Formula  Space group  Functional  Result
alpha-Hg2MoO4  C2/c  r²SCAN+D4  crystal density 8.23 g/cm^3; formation energy ΔE_cp relative to the most competing phases -23 meV atom⁻¹
RbKCoH5  Pmmm, #47  DFT-r2SCAN  crystal density 2.60 g/cm^3; formation energy ΔE_cp relative to the most competing phases 60 meV atom⁻¹; atomisation energy per atom 2.45 eV atom⁻¹
V5Te4  C2/m, #12  DFT-r2SCAN  crystal density 6.29 g/cm^3; formation energy ΔE_cp relative to the most competing phases 27 meV atom⁻¹; atomisation energy per atom 4.14 eV atom⁻¹; density of states at the Fermi level 0.16 per eV per atom
LaLuF6  P-6, #174  DFT-r2SCAN  crystal density 6.12 g/cm^3; formation energy ΔE_cp relative to the most competing phases 56 meV atom⁻¹; atomisation energy per atom 6.09 eV atom⁻¹